Computed values

Q: What does LAK on r2SCAN geometries give for an O atom (bonded to 1 In, 1 Ga and 1 Zn; 3.97 Å from the defect) at interstitial H (charge -1; as H on metal; nearest metals In at 1.8 Å, In at 2.0 Å, Ga at 2.7 Å, Zn at 2.7 Å and Zn at 3.0 Å) in amorphous form of InGaZnO4 (remark: such values missed their lab check; a learned potential made the glass; usually not the lowest form at this charge; includes a lasting rearrangement of the glass)?
A: The ¹⁷O C_Q is 3.89 MHz.

Q: What does HSE06-D3(BJ)//r2SCAN+rVV10 give for the reaction Hf(NEtMe)4 → Hf(NEtMe)3* + NEtMe* (Hf(NEtMe)4 = tetrakis(ethylmethylamido)hafnium) on bare amorphous HfO2 (1.19 nm² cell) (remark: r2SCAN+rVV10 missed its lab check on barriers; crowded by its periodic images; one patch of a glass that a learned potential made)?
A: The transition-state energy relative to the separated reactants is -3.56 eV.